First-principles data

| formula | space group | case | theory | remark | result |
|---|---|---|---|---|---|
| Y3NpSb4 | Pm-3m | - | DFT-LDA | doubtful: it includes the strain energy of another functional's geometry | formation energy from the elements -0.83 eV atom⁻¹ |
| (100) In3GaAlSb5 surface | Imm2 | t_film = 4.5 Å | vdW-DF3-opt1 | - | E_vac − E_VBM 4.94 eV |